Simulation summary

| crystal | symmetry | method | remark | m$_h$* (harmonic average over directions) [m_e] |
|---|---|---|---|---|
| Cd$_2$ZnMg$_3$S$_4$Se$_2$ | P1 | r²SCAN-L | - | 0.600 |
| LiO$_2$Br | Cmcm | rev-vdW-DF2 | doubtful | 3.227 |